amorphous Al$_{2}$O$_{3}$ with 7.2 OH per 100 Å² of surface, reaction Mo(CO)6 → Mo(CO)5* + CO at a full inhibitor layer of bis(dimethylamino)dimethylsilane (bound by SiMe2(NMe2)2 + H* → SiC4H12N* + C2H7N; 1.8 per nm²), 1.11 nm² cell by HSE06-D3(BJ)//r2SCAN+rVV10 (remark: not checked against measurements; one patch of a glass that a learned potential made; the slab has a lower form) -> transition-state energy (relative to the separated reactants) 0.98 eV, activation barrier (from the adsorbed state) 1.57 eV, reaction energy (from the separated reactants to the adsorbed products) 0.33 eV, reaction energy (from the separated reactants to the separated products) 0.58 eV
elementary step N$_{2}$H$_{4}$* → NH$_{2}$NH* + H* on CH$_{2}$CHCH$_{2}$-covered Mo(110) with 2.7 preadsorbed CH$_{2}$CHCH$_{2}$ per nm², 1.12 nm² cell by rev-vdW-DF2 (remark: this method missed its lab check on clean surfaces' barriers; any barrier to entering the layer is left out) -> energy of the transition state relative to the gas-phase reactant -0.56 eV